We ran PBEsol at r2SCAN's lattice on the Al_Si-Cu_i complex in Si (defect charge 0, point group C3v) and found that its smallest bond length r(Al–Si) at the defect centre (64-site cell, one-point Brillouin-zone sampling) is 2.360 Å.